Formula  Symmetry  observed  Theory  B0 [GPa]
rock-salt BaTe  -  bulk modulus = 29.4 GPa (high-pressure x-ray diffraction)  r2SCAN  31
orthorhombic ordered In0.5Al1.5PBi  Cmm2, No. 35  -  PET-MAD-S 1.6 (machine-learned potential)  56